Calculated properties

Ti-O bond-breaking step in wet etching of TiO2 (modeled by the Ti(OH)3-OTi(OH)3 cluster) by liquid water, hydrolysis pathway, in pure water, 3 extra water molecules treated explicitly; PBE0-D3(BJ)/SMD//B3LYP-D4 (remark: this method missed its lab check; includes the metal's uptake of water; the metal may hold too few waters; forms with a further bridge, which can be much lower, were left out); Gibbs free energy of the reactant complex relative to the separated reactants at 25 °C 9.0 kJ mol⁻¹; free energy barrier to Ti–O bond breaking measured from the isolated reactants at 25 °C 49.8 kJ mol⁻¹; Gibbs free energy of the product complex relative to the separated reactants at 25 °C 35.6 kJ mol⁻¹
aqueous cleavage of the Si-O bond of Si(CH2Cl)(CH3)2-OSiH3 (a cluster model of a silylated oxide or low-k film) by acid hydrolysis with H3O⁺, 3 additional explicit water molecules, 1 M etchant, direct pathway without adduct formation; ωB97M-V/SMD//B3LYP-D4 (remark: this method missed its lab check; probably too high, as the hydronium must stay beside the bond); Gibbs free energy of the reactant complex relative to the separated reactants at 25 °C 35.8 kJ mol⁻¹; Gibbs energy of the transition state relative to the separated reactants (Si-O forming, Si-O breaking and H transfer, 25 °C) 96.9 kJ mol⁻¹; Gibbs free energy of the product complex relative to the separated reactants at 25 °C 53.5 kJ mol⁻¹
water-induced splitting of the Si–N linkage of Si(NH2)3-NH2 (a molecular model of silicon nitride) in aqueous media, no added explicit waters, c(etchant) = 1 mol dm⁻³, via an associative pathway; PBE0-D3(BJ)/SMD//B3LYP-D4 (remark: this method missed its lab check); Gibbs free energy of the reactant complex relative to the separated reactants at 25 °C 0.3 kJ mol⁻¹; Gibbs free energy of the first transition state (Si-O bond formation and H transfer) relative to the separated reactants at 25 °C 97.4 kJ mol⁻¹; G_rel of the intermediate (adduct, 25 °C, separated reactants as reference) 2.0 kJ mol⁻¹; free energy of the second transition state (Si–N bond breaking) relative to the isolated reactants at 25 °C 5.2 kJ mol⁻¹; Gibbs free energy of the product complex relative to the separated reactants at 25 °C -42.2 kJ mol⁻¹
cleavage of the Si–O bond by H3PO4 in water for the SiF3-OSi(OH)3 cluster model of SiO2, etchant 1 mol dm⁻³, 1 additional explicit solvent water, associative mechanism; LC-ωPBE-D3(BJ)/SMD//B3LYP-D4 (remark: this method missed its lab check); Gibbs free energy of the reactant complex relative to the separated reactants at 25 °C 12.8 kJ mol⁻¹; free-energy difference at 25 °C (first intermediate, an adduct, minus separated reactants) 0.0 kJ mol⁻¹; Gibbs energy of the Si–O bond-forming transition state (TS2) at 25 °C measured from the reactants at infinite separation 32.3 kJ mol⁻¹; free energy of intermediate 2 (an adduct) with respect to the isolated reactants at 25 °C 21.6 kJ mol⁻¹; G(INT3, adduct) − G(separated reactants) at 25 °C 33.1 kJ mol⁻¹; Gibbs free energy change at 25 °C on going from the separated reactants to transition state 4 (breaking of the Si-O bond) 44.7 kJ mol⁻¹
N(CH3)4⁺-assisted Si–N cleavage by aqueous OH⁻ in the Si(CH3)2(NH2)-NHSiH3 model of SiCN, reactants plus 3 explicit H2O, preformed etchant complex conc. 1 M, associative mechanism; ωB97M-V/C-PCM//B3LYP-D4 (remark: this method missed its lab check); Gibbs free energy of the reactant complex relative to the separated reactants at 25 °C 33.7 kJ mol⁻¹; Gibbs free energy of the first transition state (Si-O bond formation) relative to the separated reactants at 25 °C 63.2 kJ mol⁻¹; G_rel of the intermediate (adduct, 25 °C, separated reactants as reference) 57.1 kJ mol⁻¹; Gibbs energy of the Si–N cleavage/H-transfer transition state TS2 at 25 °C relative to the reactants at infinite separation 85.5 kJ mol⁻¹; Gibbs free energy of the product complex relative to the separated reactants at 25 °C -22.2 kJ mol⁻¹
the aqueous cleavage of the Si-O bond of Si(NH2)(OH)2-OSiH3 (a cluster model of silicon oxynitride) by HF with H3PO4, 3 further explicit waters, etchant at 1 mol/L, its parts already together, associative path; LC-ωPBE-D3(BJ)/SMD//B3LYP-D4 (remark: this method missed its lab check); Gibbs free energy of the reactant complex relative to the separated reactants at 25 °C -7.8 kJ mol⁻¹; Gibbs free energy of the first transition state (Si-F bond formation) relative to the separated reactants at 25 °C 14.3 kJ mol⁻¹; G_rel of the intermediate (adduct, 25 °C, separated reactants as reference) -30.1 kJ mol⁻¹; ΔG(separated reactants → TS2) for Si–O bond cleavage with 2 transfers of H at 25 °C 20.3 kJ mol⁻¹; Gibbs free energy of the product complex relative to the separated reactants at 25 °C 12.6 kJ mol⁻¹
aqueous-phase Si–N bond cleavage of Si(OSiH3)(NH2)2–NHSiH3 (silicon oxynitride cluster) by OH⁻ in the presence of N(CH3)4⁺, reactants plus 3 explicit H2O, preformed etchant complex conc. 1 M, associative mechanism; r2SCAN-D4/SMD//B3LYP-D4 (remark: this method missed its lab check); Gibbs free energy of the reactant complex relative to the separated reactants at 25 °C 23.1 kJ mol⁻¹; Gibbs free energy of the first transition state (Si-O bond formation) relative to the separated reactants at 25 °C 47.8 kJ mol⁻¹; free-energy difference at 25 °C (first intermediate, an adduct, minus separated reactants) 8.5 kJ mol⁻¹; relative free energy of the second transition structure (H transfer) at 25 °C, with the sum of the isolated reactants set to zero 39.3 kJ mol⁻¹; free energy of intermediate 2 (an adduct) with respect to the isolated reactants at 25 °C 42.6 kJ mol⁻¹; G_rel of the 3rd TS (Si-N bond-breaking step, T = 25 °C, zero at isolated reactants) 50.0 kJ mol⁻¹
aqueous-phase rupture of the Si–O linkage in Si(OH)F2-OSi(OH)3, a cluster mimicking SiO2, by a pair of HF molecules, reactants plus 3 explicit H2O, preformed etchant complex conc. 1 M, associative mechanism; r2SCAN-D4/SMD//B3LYP-D4 (remark: this method missed its lab check); Gibbs free energy of the reactant complex relative to the separated reactants at 25 °C 1.1 kJ mol⁻¹; Gibbs free energy of the first transition state (Si-F bond formation) relative to the separated reactants at 25 °C 26.0 kJ mol⁻¹; free-energy difference at 25 °C (first intermediate, an adduct, minus separated reactants) -1.4 kJ mol⁻¹; G_rel of the 2nd TS (3 H transfers, T = 25 °C, zero at isolated reactants) 6.6 kJ mol⁻¹; free energy of intermediate 2 (an adduct) with respect to the isolated reactants at 25 °C 5.3 kJ mol⁻¹; ΔG(25 °C) for separated reactants → TS3 (H transfer accompanying Si–F formation) 19.6 kJ mol⁻¹
the aqueous cleavage of the Hf-N bond of HfF3-NHHf(OH)3 (a cluster model of the oxidised surface of a nitride of Hf) by water, 3 further explicit waters, in pure water, hydrolysis; ωB97M-V/C-PCM//B3LYP-D4 (remark: this method missed its lab check; includes the metal's uptake of water; the metal may hold too few waters; forms with a further bridge, which can be much lower, were left out); Gibbs free energy of the reactant complex relative to the separated reactants at 25 °C -254.0 kJ mol⁻¹; free energy barrier to Hf–N bond breaking measured from the isolated reactants at 25 °C -181.5 kJ mol⁻¹; Gibbs free energy of the product complex relative to the separated reactants at 25 °C -271.9 kJ mol⁻¹
aqueous H2O2 with HF oxidizing the Ge-Ge bond of the germanium model cluster Ge(OH)3-GeH3, 3 additional explicit water molecules, 1 M preassociated etchant, stepwise oxidation; PBE0-D3(BJ)/SMD//B3LYP-D4 (remark: this method missed its lab check); Gibbs free energy of the reactant complex relative to the separated reactants at 25 °C 11.1 kJ mol⁻¹; G(TS1) − G(separated reactants), Ge-O forms, Ge-Ge breaks, 2 H transfers, 25 °C 84.6 kJ mol⁻¹; free energy of the bond-cleaved intermediate (no replacement group bound) with respect to the isolated reactants at 25 °C 60.3 kJ mol⁻¹; Gibbs energy of the second transition state relative to the separated reactants (Ge-O forms, O-O breaks and 3 H transfers, 25 °C) 122.9 kJ/mol; Gibbs free energy of the product complex relative to the separated reactants at 25 °C -349.0 kJ mol⁻¹
B-O bond-breaking reaction in wet etching of borosilicate glass (modeled as a B(OH)2-OSi(OH)3 cluster) by aqueous H3PO4, no added explicit waters, c(etchant) = 1 mol dm⁻³, via an associative pathway; DLPNO-CCSD(T)/CBS//B3LYP-D4 plus ωB97M-V/SMD solvation (remark: this method missed its lab check); Gibbs free energy of the reactant complex relative to the separated reactants at 25 °C 7.4 kJ mol⁻¹; Gibbs free energy of the first transition state (B-O bond formation and H transfer) relative to the separated reactants at 25 °C 58.9 kJ mol⁻¹; G_rel of the intermediate (adduct, 25 °C, separated reactants as reference) 54.0 kJ mol⁻¹; free energy of the second transition state (B–O bond breaking) relative to the isolated reactants at 25 °C 57.4 kJ mol⁻¹; Gibbs free energy of the product complex relative to the separated reactants at 25 °C 20.2 kJ mol⁻¹
the aqueous cleavage of the Sn-O bond of Sn(OH)3-OSn(OH)2CH3 (a cluster model of a tin-oxo resist) by OH⁻, 3 further explicit waters, etchant at 1 mol/L, hydrolysis; ωB97M-V/SMD//B3LYP-D4 (remark: this method missed its lab check; includes the metal's uptake of water; the metal may hold too few waters; forms with a further bridge, which can be much lower, were left out); Gibbs free energy of the reactant complex relative to the separated reactants at 25 °C -101.6 kJ mol⁻¹; free energy barrier to Sn–O bond breaking measured from the isolated reactants at 25 °C -66.0 kJ mol⁻¹; Gibbs free energy of the product complex relative to the separated reactants at 25 °C -83.4 kJ mol⁻¹
peroxyacetic acid/HF oxidation of the Ge-Ge bond in Ge(GeH3)2(OH)-GeH3, a cluster model of germanium, in water, 3 additional explicit water molecules, 1 M preassociated etchant, stepwise oxidation; LC-ωPBE-D3(BJ)/SMD//B3LYP-D4 (remark: this method missed its lab check); Gibbs free energy of the reactant complex relative to the separated reactants at 25 °C 8.5 kJ mol⁻¹; G_rel of the intermediate (adduct, 25 °C, separated reactants as reference) 18.9 kJ mol⁻¹; ΔG(TS2) vs. separated reactants, 2 Ge–O bonds forming, Ge–Ge breaking, O–O breaking, T = 25 °C 123.0 kJ mol⁻¹; Gibbs free energy of the product complex relative to the separated reactants at 25 °C -361.5 kJ mol⁻¹
the aqueous cleavage of the Si-Ge bond of Si(GeH3)2(OH)-GeH3 (a cluster model of SiGe) by acid hydrolysis with H3O⁺, 3 further explicit waters, etchant at 1 mol/L, direct path with no adduct; ωB97M-V/C-PCM//B3LYP-D4 (remark: this method missed its lab check; probably too high, as the hydronium must stay beside the bond); Gibbs free energy of the reactant complex relative to the separated reactants at 25 °C 41.2 kJ mol⁻¹; free energy of activation for the first step (Si–O bond formation with Si–Ge bond scission and H transfer) measured from the separated reactants at 25 °C 165.8 kJ mol⁻¹; ΔG(separated reactants → intermediate) at 25 °C, with the bond cleaved and a new substituent on the central atom 143.3 kJ mol⁻¹; G_rel of the 2nd TS (3 H transfers, T = 25 °C, zero at isolated reactants) 149.7 kJ mol⁻¹; Gibbs free energy of the product complex relative to the separated reactants at 25 °C -24.9 kJ mol⁻¹
aqueous cleavage of the Si-Si bond of SiH(OSiH3)2-SiH3 (a cluster model of silicon's native oxide) by HF with H3O⁺, reactants plus 3 explicit H2O, preformed etchant complex conc. 1 M, associative mechanism; ωB97M-V/SMD//B3LYP-D4 (remark: this method missed its lab check); Gibbs free energy of the reactant complex relative to the separated reactants at 25 °C 37.7 kJ mol⁻¹; ΔG_TS1 vs. isolated reactants (Si–F bond making plus 2 H transfers, T = 25 °C) 65.6 kJ mol⁻¹; G_rel of the intermediate (adduct, 25 °C, separated reactants as reference) 61.1 kJ mol⁻¹; free energy of the second transition state (Si–Si bond breaking with hydrogen transfer) with respect to the isolated reactants at 25 °C 116.1 kJ mol⁻¹; Gibbs free energy of the product complex relative to the separated reactants at 25 °C -111.5 kJ mol⁻¹
aqueous cleavage of the Zn-O bond of Zn(OH)(H2O)2-OZn(OH)(H2O)2 (a cluster model of an oxide of In, Ga, Zn or Sn, such as IGZO or ITO) by acid hydrolysis with H3O⁺, hydrolysis in 1 M etchant with 3 extra explicit solvent waters; ωB97M-V/C-PCM//B3LYP-D4 (remark: this method missed its lab check; includes the metal's uptake of water; the metal may hold too few waters; forms with a further bridge, which can be much lower, were left out); Gibbs free energy of the reactant complex relative to the separated reactants at 25 °C -79.5 kJ mol⁻¹; free energy barrier to Zn–O bond breaking measured from the isolated reactants at 25 °C -46.1 kJ mol⁻¹
Sn(OH)3-NHSn(OH)3 + H2O reaction (aq, Sn–N cleavage, cluster model of oxidized Sn nitride surface), hydrolysis pathway, in pure water, 3 extra water molecules treated explicitly; ωB97M-V/C-PCM//B3LYP-D4 (remark: this method missed its lab check; includes the metal's uptake of water; the metal may hold too few waters; forms with a further bridge, which can be much lower, were left out); Gibbs free energy of the reactant complex relative to the separated reactants at 25 °C -111.4 kJ mol⁻¹; Gibbs free energy of the product complex relative to the separated reactants at 25 °C -117.7 kJ mol⁻¹
aqueous reaction in which a water molecule, assisted by NH3, cleaves the Si-H bond of SiH3-H, associative attack at 1 molar etchant, with 3 more water molecules included explicitly; PBE0-D3(BJ)/SMD//B3LYP-D4 (remark: this method missed its lab check); Gibbs free energy of the reactant complex relative to the separated reactants at 25 °C 24.8 kJ mol⁻¹; Gibbs free energy of the first transition state (Si-O bond formation and H transfer) relative to the separated reactants at 25 °C 67.9 kJ mol⁻¹; free-energy difference at 25 °C (first intermediate, an adduct, minus separated reactants) 63.3 kJ mol⁻¹; relative free energy of the bond-cleaved second intermediate bearing a new group on its center (25 °C, sum of isolated reactants set to zero) 71.0 kJ mol⁻¹; Gibbs free energy of the product complex relative to the separated reactants at 25 °C -33.5 kJ mol⁻¹
aqueous cleavage of the Si-B bond of Si(OH)3-BH3⁻ (a cluster model of boron-doped silicon) by F⁻, 1 M etchant, +3 explicit H2O, dissociative route; LC-ωPBE-D3(BJ)/SMD//B3LYP-D4 (remark: this method missed its lab check; continuum solvation is poor at so high a charge); Gibbs free energy of the reactant complex relative to the separated reactants at 25 °C 39.2 kJ mol⁻¹; ΔG(TS1) vs. separated reactants (H transfer, 25 °C) 153.7 kJ mol⁻¹; G(INT1) − G(separated reactants) at 25 °C with the bond intact 65.3 kJ mol⁻¹; G_rel of the 2nd TS (3 H transfers, T = 25 °C, zero at isolated reactants) 92.0 kJ mol⁻¹; G(INT2) − G(separated reactants) at 25 °C (bond cleaved, no new bond in its place) 67.5 kJ mol⁻¹; free-energy change at 25 °C on going from the isolated reactants to the third transition state (formation of the Si-F bond) 97.2 kJ mol⁻¹
aqueous cleavage of the Sn-O bond of Sn(OH)3-OGa(OH)2(H2O) (a cluster model of an oxide of In, Ga, Zn or Sn, such as IGZO or ITO) by oxalic acid, 3 added explicit waters, c(etchant) = 1 mol/L, via initial addition of the new group to the metal; r2SCAN-D4/SMD//B3LYP-D4 (remark: this method missed its lab check; includes the metal's uptake of water; the metal may hold too few waters; forms with a further bridge, which can be much lower, were left out); Gibbs free energy of the reactant complex relative to the separated reactants at 25 °C -94.9 kJ mol⁻¹; Gibbs free energy of the first transition state (Sn-O bond formation) relative to the separated reactants at 25 °C -74.0 kJ mol⁻¹; Gibbs energy of the Sn–O bond-forming transition state (TS2) at 25 °C measured from the reactants at infinite separation -80.0 kJ mol⁻¹; Gibbs free energy of the second intermediate (bond intact, new non-water ligand on the metal) relative to the separated reactants at 25 °C -143.6 kJ mol⁻¹
hydrolytic cleavage of the Ge–O bond in a Ge(OH)3-OSiH3 cluster representing the oxide of SiGe in water, in neat water with 4 additional explicit waters, associative route; LC-ωPBE-D3(BJ)/SMD//B3LYP-D4 (remark: this method missed its lab check); Gibbs free energy of the reactant complex relative to the separated reactants at 25 °C 21.3 kJ mol⁻¹; free-energy difference at 25 °C (first intermediate, an adduct, minus separated reactants) 38.9 kJ mol⁻¹; free energy of intermediate 2 (an adduct) with respect to the isolated reactants at 25 °C 56.7 kJ mol⁻¹; G(INT3, adduct) − G(separated reactants) at 25 °C 51.2 kJ mol⁻¹; Gibbs free energy of the product complex relative to the separated reactants at 25 °C 27.8 kJ mol⁻¹
Si–Si bond-breaking reaction of HF2⁻ with SiH3-SiH3, a cluster model for silicon, in water, 6 additional explicit water molecules, 1 M etchant, direct pathway without adduct formation; PBE0-D3(BJ)/SMD//B3LYP-D4 (remark: this method missed its lab check); Gibbs free energy of the reactant complex relative to the separated reactants at 25 °C 31.9 kJ mol⁻¹; free energy of activation (ΔG‡) measured from the separate reactants for Si-Si bond rupture accompanied by Si-F bond formation and 2 hydrogen transfers at 25 °C 104.0 kJ mol⁻¹; Gibbs free energy of the product complex relative to the separated reactants at 25 °C -46.4 kJ mol⁻¹
the aqueous cleavage of the Si-N bond of SiF3-N(SiH3)2 (a cluster model of silicon nitride) by OH⁻, 1 further explicit water, etchant at 1 mol/L, associative path; LC-ωPBE-D3(BJ)/SMD//B3LYP-D4 (remark: this method missed its lab check; with so few waters the separated reactants lie too high, so the etchant seems too reactive); Gibbs free energy of the reactant complex relative to the separated reactants at 25 °C 30.2 kJ mol⁻¹; G_rel of the intermediate (adduct, 25 °C, separated reactants as reference) -107.5 kJ mol⁻¹; ΔG(separated reactants → TS2) for Si–N bond cleavage with 2 transfers of H at 25 °C -15.5 kJ mol⁻¹; Gibbs free energy of the product complex relative to the separated reactants at 25 °C -121.1 kJ mol⁻¹
Si nitride Si-N scission by HF (Si(OH)3-NHSi(NH2)3 cluster, aqueous phase), associative attack at 1 molar etchant, with 3 more water molecules included explicitly; LC-ωPBE-D3(BJ)/SMD//B3LYP-D4 (remark: this method missed its lab check); Gibbs free energy of the reactant complex relative to the separated reactants at 25 °C -17.4 kJ mol⁻¹; Gibbs free energy of the first transition state (Si-F bond formation) relative to the separated reactants at 25 °C 35.4 kJ mol⁻¹; G_rel of the intermediate (adduct, 25 °C, separated reactants as reference) -12.6 kJ mol⁻¹; free energy of the second transition state (Si–N bond breaking) relative to the isolated reactants at 25 °C -3.6 kJ mol⁻¹; Gibbs free energy of the product complex relative to the separated reactants at 25 °C -33.0 kJ mol⁻¹
aqueous-phase Si–O bond cleavage of Si(NH2)(OH)2–OSiH3 (silicon oxynitride cluster) involving two HF, reactants plus 3 explicit H2O, preformed etchant complex conc. 1 M, associative mechanism; ωB97M-V/SMD//B3LYP-D4 (remark: this method missed its lab check); Gibbs free energy of the reactant complex relative to the separated reactants at 25 °C -7.3 kJ mol⁻¹; ΔG_TS1 vs. isolated reactants (Si–F bond making plus 2 H transfers, T = 25 °C) 10.3 kJ mol⁻¹; free-energy difference at 25 °C (first intermediate, an adduct, minus separated reactants) -41.6 kJ mol⁻¹; G_rel of TS2 (Si–F forming, 3 × H transfer, 25 °C, zero at isolated reactants) -0.6 kJ mol⁻¹; free energy of intermediate 2 (an adduct) with respect to the isolated reactants at 25 °C -46.3 kJ mol⁻¹; ΔG(separated reactants → TS3) at 25 °C with 3 H transfers in TS3 -20.8 kJ mol⁻¹
acidic hydrolysis of Si(OH)2F-OH at the Si-O bond by H3O⁺ in aqueous solution, associative attack at 1 molar etchant, with 3 more water molecules included explicitly; r2SCAN-D4/SMD//B3LYP-D4 (remark: this method missed its lab check; probably too high, as the hydronium must stay beside the bond); Gibbs free energy of the reactant complex relative to the separated reactants at 25 °C 23.7 kJ mol⁻¹; free-energy difference at 25 °C (first intermediate, an adduct, minus separated reactants) 59.0 kJ mol⁻¹; free energy of intermediate 2 (an adduct) with respect to the isolated reactants at 25 °C 54.5 kJ mol⁻¹; G(INT3, adduct) − G(separated reactants) at 25 °C 58.1 kJ mol⁻¹; Gibbs free energy change at 25 °C on going from the separated reactants to transition state 4 (breaking of the Si-O bond) 59.9 kJ mol⁻¹; Gibbs free energy of the product complex relative to the separated reactants at 25 °C 21.3 kJ mol⁻¹
Ge-H bond cleavage in Ge(GeH3)(SiH3)2-H (SiGe cluster model) by aqueous OH⁻, 3 additional explicit water molecules, 1 M etchant, direct pathway without adduct formation; ωB97M-V/SMD//B3LYP-D4 (remark: this method missed its lab check); Gibbs free energy of the reactant complex relative to the separated reactants at 25 °C 32.3 kJ mol⁻¹; relative Gibbs free energy of the TS for Ge–O formation, Ge–H cleavage and H transfer at 25 °C (separated reactants = 0) 133.9 kJ mol⁻¹; Gibbs free energy of the product complex relative to the separated reactants at 25 °C 28.1 kJ mol⁻¹
aqueous cleavage of the Si-B bond of SiH2(OH)-BH3⁻ (a cluster model of boron-doped silicon) by acid hydrolysis with H3O⁺, 3 additional explicit water molecules, 1 M etchant, direct pathway without adduct formation; LC-ωPBE-D3(BJ)/SMD//B3LYP-D4 (remark: this method missed its lab check; probably too high, as the hydronium must stay beside the bond); Gibbs free energy of the reactant complex relative to the separated reactants at 25 °C 20.4 kJ mol⁻¹; ΔG(TS1) vs. separated reactants (H transfer, 25 °C) 70.3 kJ mol⁻¹; free energy of the intermediate before bond cleavage with respect to the isolated reactants at 25 °C 6.5 kJ mol⁻¹; relative Gibbs free energy of transition state 2 vs. separated reactants, Si–O bond forming and Si–B bond breaking, at 25 °C 21.1 kJ mol⁻¹; Gibbs free energy of the product complex relative to the separated reactants at 25 °C -53.0 kJ mol⁻¹
HF2⁻-mediated Ti–O bond scission in the TiO2 model cluster Ti(OH)3-OTi(OH)3 in water, 6 added explicit waters, c(etchant) = 1 mol/L, via initial addition of the new group to the metal; LC-ωPBE-D3(BJ)/SMD//B3LYP-D4 (remark: this method missed its lab check; includes the metal's uptake of water; the metal may hold too few waters; forms with a further bridge, which can be much lower, were left out); Gibbs free energy of the reactant complex relative to the separated reactants at 25 °C -8.1 kJ mol⁻¹; Gibbs free energy of the first transition state (Ti-F bond formation) relative to the separated reactants at 25 °C -2.4 kJ mol⁻¹; free-energy difference at 25 °C (first intermediate, with the bond intact and a non-water entering group attached to the metal, minus separated reactants) -31.3 kJ mol⁻¹; Gibbs energy of the Ti–F bond-forming transition state (TS2) at 25 °C measured from the reactants at infinite separation -20.3 kJ mol⁻¹; Gibbs free energy of the second intermediate (bond intact, new non-water ligand on the metal) relative to the separated reactants at 25 °C -56.4 kJ mol⁻¹; G_rel of the 3rd TS (Ti-O bond-breaking step, T = 25 °C, zero at isolated reactants) -27.5 kJ mol⁻¹
the aqueous cleavage of the Si-O bond of Si(OH)2F-OSi(OH)3 (a cluster model of SiO2) by HF2⁻, 3 further explicit waters, etchant at 1 mol/L, associative path; ωB97M-V/C-PCM//B3LYP-D4 (remark: this method missed its lab check); Gibbs free energy of the reactant complex relative to the separated reactants at 25 °C -10.6 kJ mol⁻¹
reaction of H3O⁺(aq) with the SiGe model cluster Ge(SiH3)3-OH that hydrolyzes the Ge–O bond, associative attack at 1 molar etchant, with 3 more water molecules included explicitly; LC-ωPBE-D3(BJ)/SMD//B3LYP-D4 (remark: this method missed its lab check); Gibbs free energy of the reactant complex relative to the separated reactants at 25 °C 22.1 kJ mol⁻¹; Gibbs free energy of the first transition state (Ge-O bond formation and H transfer) relative to the separated reactants at 25 °C 36.1 kJ mol⁻¹; Gibbs energy of the Ge–O cleavage/H-transfer transition state TS2 at 25 °C relative to the reactants at infinite separation 31.7 kJ mol⁻¹; Gibbs free energy of the product complex relative to the separated reactants at 25 °C 20.2 kJ mol⁻¹
Si–C bond-breaking reaction of Si(OH)2F-CH2SiH3 (a cluster modeling SiC or SiCO) with NH2O⁻ in water, associative attack at 1 molar etchant, with 3 more water molecules included explicitly; PBE0-D3(BJ)/SMD//B3LYP-D4 (remark: this method missed its lab check); Gibbs free energy of the reactant complex relative to the separated reactants at 25 °C -38.0 kJ mol⁻¹; ΔG_TS1 vs. isolated reactants (Si–O bond making plus 2 H transfers, T = 25 °C) 29.5 kJ mol⁻¹; free-energy difference at 25 °C (first intermediate, an adduct, minus separated reactants) -4.7 kJ mol⁻¹; Gibbs energy of the Si–O bond-forming transition state (TS2) at 25 °C measured from the reactants at infinite separation 62.7 kJ mol⁻¹; free energy of intermediate 2 (an adduct) with respect to the isolated reactants at 25 °C 52.1 kJ mol⁻¹; relative free energy of the third TS with respect to the separated reactants, Si-C scission and H transfer at 25 °C 107.7 kJ mol⁻¹